La4Sb3 (I-43d) by r²SCANh -> crystallographic density D_x 6.68 g/cm3, energy relative to competing phases 23 meV atom⁻¹
RbFe2Se3 (No. 63) by r2SCAN -> crystallographic density D_x 4.43 g/cm3, energy relative to competing phases -35 meV atom⁻¹, cohesive energy of the solid 3.75 eV atom⁻¹
weberite-type La3TaO7 (Cmcm) by r²SCAN+rVV10 -> crystallographic density D_x 7.23 g/cm3, energy relative to competing phases -51 meV atom⁻¹, cohesive energy of the solid 7.42 eV atom⁻¹
CuTi6N4 (No. 166) by r2SCAN -> crystallographic density D_x 5.41 g/cm3, energy relative to competing phases 109 meV atom⁻¹, cohesive energy of the solid 6.07 eV atom⁻¹, N(E_F) 0.62 per eV per atom
AgP2 (No. 14) by r2SCAN -> crystallographic density D_x 4.96 g/cm3, energy relative to competing phases 0 meV atom⁻¹, cohesive energy of the solid 3.26 eV atom⁻¹ [measured: density = 5.01 g/cm³]
FeN (No. 216) by r2SCAN -> crystallographic density D_x 5.31 g/cm3, energy relative to competing phases -114 meV atom⁻¹, cohesive energy of the solid 4.88 eV atom⁻¹
Y16CrMo15O48 (No. 2) by r²SCAN+U -> crystallographic density D_x 6.22 g/cm3, energy relative to competing phases 2 meV atom⁻¹
Na2Mn(SO4)2 (C2/c) by r²SCAN+U+rVV10 -> crystallographic density D_x 3.15 g/cm3, energy relative to competing phases -1 meV atom⁻¹
CoHF3 (Pnma) by r²SCAN+U -> crystallographic density D_x 3.45 g/cm3, energy relative to competing phases 45 meV atom⁻¹
Sc3Cu4Ge4 (No. 71) by r²SCAN+rVV10 -> crystallographic density D_x 6.59 g/cm3, energy relative to competing phases -40 meV atom⁻¹, cohesive energy of the solid 4.76 eV atom⁻¹, N(E_F) 0.19 per eV per atom
Ta8W (I4/mmm) by PBEsol -> crystallographic density D_x 17.31 g/cm3, energy relative to competing phases 5 meV atom⁻¹, N(E_F) 1.13 per eV per atom
Li2Mg2Cu (No. 166) by r2SCAN -> crystallographic density D_x 2.42 g/cm3, energy relative to competing phases 15 meV atom⁻¹, cohesive energy of the solid 2.15 eV atom⁻¹, N(E_F) 0.36 per eV per atom
NbPt8 (I4/mmm) by r2SCAN -> crystallographic density D_x 19.78 g/cm3, energy relative to competing phases -47 meV atom⁻¹, cohesive energy of the solid 6.18 eV atom⁻¹, N(E_F) 0.87 per eV per atom
LiPb11Sn4Te16 (Cm), no spin by HSEsol -> crystallographic density D_x 7.73 g/cm3
Sc3In2Te6 (C2/m) by r2SCAN -> crystallographic density D_x 5.41 g/cm3, energy relative to competing phases 45 meV atom⁻¹, cohesive energy of the solid 3.84 eV atom⁻¹, N(E_F) 0.29 per eV per atom
TaFe7Co24 (No. 221) by r2SCAN -> crystallographic density D_x 9.18 g/cm3, energy relative to competing phases 106 meV atom⁻¹, cohesive energy of the solid 4.82 eV atom⁻¹, N(E_F) 0.57 per eV per atom
tetragonal W5Si3 by r2SCAN -> crystallographic density D_x 14.38 g/cm3, energy relative to competing phases 175 meV atom⁻¹, cohesive energy of the solid 6.73 eV atom⁻¹, N(E_F) 0.68 per eV per atom [measured: density = 14.4 g/cm³ (298 K)]
Bi4Te5S (No. 12) by r²SCAN+rVV10 -> crystallographic density D_x 7.45 g/cm3, energy relative to competing phases 14 meV atom⁻¹, cohesive energy of the solid 2.87 eV atom⁻¹
WMo3Se8 (No. 187) by r²SCAN+rVV10 -> crystallographic density D_x 7.39 g/cm3, energy relative to competing phases 0 meV atom⁻¹, cohesive energy of the solid 4.72 eV atom⁻¹
Zr4Co2In5 (No. 10) by PBEsol -> crystallographic density D_x 8.11 g/cm3, energy relative to competing phases -22 meV atom⁻¹, N(E_F) 0.51 per eV per atom
CdTi6N4 (No. 63) by r²SCAN+rVV10 -> crystallographic density D_x 5.89 g/cm3, energy relative to competing phases 101 meV atom⁻¹, cohesive energy of the solid 6.03 eV atom⁻¹, N(E_F) 0.41 per eV per atom
Zr2AlN MAX phase by r²SCAN+rVV10 -> crystallographic density D_x 5.69 g/cm3, energy relative to competing phases 60 meV atom⁻¹, cohesive energy of the solid 6.36 eV atom⁻¹, N(E_F) 0.37 per eV per atom
Hf5Ga3 (No. 193) by r²SCAN+rVV10 -> crystallographic density D_x 11.85 g/cm3, energy relative to competing phases -11 meV atom⁻¹, cohesive energy of the solid 5.84 eV atom⁻¹, N(E_F) 0.67 per eV per atom
chalcopyrite AgGaSe2 (No. 122) by r²SCAN+rVV10 -> crystallographic density D_x 5.69 g/cm3, energy relative to competing phases -28 meV atom⁻¹, cohesive energy of the solid 3.42 eV atom⁻¹ [measured: density = 5.71 g/cm³ (single crystal), cohesive energy = 3.651 eV per atom (mass spectrometry)]